Computed values

Within GGA-PBEsol, a (11-20) slab of RuCu (P-6m2) (6.5 Å film) is found to have a γ_surf of 2.36 J/m^2.
A (110) slab of CoTi2Se4 (C2/m) (10.0 Å film) was studied in optB88-vdW (remark: doubtful: it includes the strain energy of another functional's geometry), where its γ_surf equals 0.78 J/m^2.
A (010) slab of In3Ga2P4Sb (Cm) (6.2 Å film) was studied in HISS (remark: doubtful: it includes the strain energy of another functional's geometry), where its γ_surf equals 0.77 J/m^2.
Within GGA-PBEsol, a (110) slab of BaWN3 (C2/m) (14.9 Å film) is found to have a γ_surf of 0.65 J/m^2.